Q: What does r²SCAN+SOC give for ZrRhPdAg (Pmmm, #47) (fixed ZrRhPdCu cell)?
A: The density of states within about 0.2 eV of the Fermi level is 0.192 states/eV per atom.